Ca2NiCu3Ga4 in P-4m2 | r2SCAN | ε_2 at 3 eV excluding the intraband (Drude) term: 5.2 | ε_2 at 5 eV excluding the intraband (Drude) term: 6.1
Zr2GeC MAX phase | r2SCAN | ε_2 at 0.5 eV excluding the intraband (Drude) term: 35 | ε_2 at 0.75 eV excluding the intraband (Drude) term: 22 | ε_2 at 1 eV excluding the intraband (Drude) term: 19 | ε_2 at 1.25 eV excluding the intraband (Drude) term: 18 | ε_2 at 1.5 eV excluding the intraband (Drude) term: 19 | ε_2 at 2 eV excluding the intraband (Drude) term: 20
Rh2TaIn in P4/mmm, No. 123 | r2SCAN | ε_2 at 3 eV excluding the intraband (Drude) term: 16 | ε_2 at 5 eV excluding the intraband (Drude) term: 13
MgZr2N3 in Pnma, No. 62 | r2SCAN | ε_2 at 0.5 eV excluding the intraband (Drude) term: 15 | ε_2 at 0.75 eV excluding the intraband (Drude) term: 10 | ε_2 at 1 eV excluding the intraband (Drude) term: 9.4 | ε_2 at 1.25 eV excluding the intraband (Drude) term: 5.4 | ε_2 at 1.5 eV excluding the intraband (Drude) term: 3.2 | ε_2 at 2 eV excluding the intraband (Drude) term: 1.7
Ba3CuGa4 in Pmmn | r2SCAN | ε_2 at 0.5 eV excluding the intraband (Drude) term: 27 | ε_2 at 0.75 eV excluding the intraband (Drude) term: 25 | ε_2 at 1 eV excluding the intraband (Drude) term: 29 | ε_2 at 1.25 eV excluding the intraband (Drude) term: 23 | ε_2 at 1.5 eV excluding the intraband (Drude) term: 21 | ε_2 at 2 eV excluding the intraband (Drude) term: 17
Zr6ZnN in P-1, No. 2 | r2SCAN | ε_2 at 0.5 eV excluding the intraband (Drude) term: 61 | ε_2 at 0.75 eV excluding the intraband (Drude) term: 52 | ε_2 at 1 eV excluding the intraband (Drude) term: 38 | ε_2 at 1.25 eV excluding the intraband (Drude) term: 32 | ε_2 at 1.5 eV excluding the intraband (Drude) term: 27 | ε_2 at 2 eV excluding the intraband (Drude) term: 23
Rh4Cu3 in I4/mmm | r2SCAN | ε_2 at 3 eV excluding the intraband (Drude) term: 14 | ε_2 at 5 eV excluding the intraband (Drude) term: 4.9
Ca2Ni3PtSn4 in P-4m2, No. 115 | r2SCAN | ε_2 at 3 eV excluding the intraband (Drude) term: 7.7 | ε_2 at 5 eV excluding the intraband (Drude) term: 6.7
MgAgZnAl in F-43m, No. 216 | r2SCAN | ε_2 at 3 eV excluding the intraband (Drude) term: 7.5 | ε_2 at 5 eV excluding the intraband (Drude) term: 1.9
NiRuP in F-43m, No. 216 | r2SCAN | ε_2 at 3 eV excluding the intraband (Drude) term: 9.6 | ε_2 at 5 eV excluding the intraband (Drude) term: 12
TiNbTe4 in P2/m, No. 10 | r2SCAN+rVV10 | ε_2 at 3 eV excluding the intraband (Drude) term: 8.1 | ε_2 at 5 eV excluding the intraband (Drude) term: 7.7
ScZrRhZn in P4mm, No. 99 | r2SCAN | ε_2 at 0.5 eV excluding the intraband (Drude) term: 31 | ε_2 at 0.75 eV excluding the intraband (Drude) term: 28 | ε_2 at 1 eV excluding the intraband (Drude) term: 32 | ε_2 at 1.25 eV excluding the intraband (Drude) term: 37 | ε_2 at 1.5 eV excluding the intraband (Drude) term: 26 | ε_2 at 2 eV excluding the intraband (Drude) term: 21
Y2AsSe in P4/mmm, No. 123 | r2SCAN | ε_2 at 3 eV excluding the intraband (Drude) term: 5.8 | ε_2 at 5 eV excluding the intraband (Drude) term: 8.0
CaNi2Ge in P6_3/mmc, No. 194 | r2SCAN | ε_2 at 0.5 eV excluding the intraband (Drude) term: 15 | ε_2 at 0.75 eV excluding the intraband (Drude) term: 7.0 | ε_2 at 1 eV excluding the intraband (Drude) term: 6.0 | ε_2 at 1.25 eV excluding the intraband (Drude) term: 8.8 | ε_2 at 1.5 eV excluding the intraband (Drude) term: 16 | ε_2 at 2 eV excluding the intraband (Drude) term: 9.2
La3Au2Ge2 in C2/m, No. 12 | r2SCAN | ε_2 at 0.5 eV excluding the intraband (Drude) term: 45 | ε_2 at 0.75 eV excluding the intraband (Drude) term: 32 | ε_2 at 1 eV excluding the intraband (Drude) term: 21 | ε_2 at 1.25 eV excluding the intraband (Drude) term: 19 | ε_2 at 1.5 eV excluding the intraband (Drude) term: 17 | ε_2 at 2 eV excluding the intraband (Drude) term: 17
ScHf3Al8 in R3m | r2SCAN | ε_2 at 3 eV excluding the intraband (Drude) term: 16 | ε_2 at 5 eV excluding the intraband (Drude) term: 11